crystal & space group & system & functional & remark & D(E) averaged from about 0.2 eV below to about 0.2 eV above E$_F$ [states/eV per atom] \\
\hline
B2 NiBe(110) surface & - & 9.1 Å thick layer & r²SCAN+rVV10 & - & 0.391 \\
TiHfGe$_2$Si$_2$(100) surface & C2 & 4.4 Å thick layer & RPBE & doubtful & 0.329 \\